With PBEsol on HSE06 geometries, we obtain for a cobalt substitutional on zinc (Co(Zn)) in zinc(II) oxide (charge 0, spin 3/2, about C3v symmetry, nucleus: Zn with 4 O at 1.97 to 1.98 Å, 3.21 Å from the atom with the most spin, mean of 3 alike) (remark: not a gapped ground state in this method) a quadrupole coupling eQVzz/h of ⁶⁷Zn of 1.84 MHz and a net spin on the atom (in its Voronoi cell) of 0.002 electrons.

Calculations on the zinc-zinc pair (Zn(Ga)–Zn(Ga)) in monoclinic IGZO (P2/m, no. 10) (Ga and Zn ordered in rows, charge 0, spin 1, about C2h symmetry, nucleus: Zn with 5 O at 1.96 to 2.20 Å, 2.04 Å from the atom with the most spin, mean of 4 alike) with PBEsol on HSE06 geometries (remark: a mean over unlike nuclei or directions; not a gapped ground state in this method) yield a quadrupole coupling eQVzz/h of ⁶⁷Zn of 9.52 MHz and a net spin on the atom (in its Voronoi cell) of 0.025 electrons.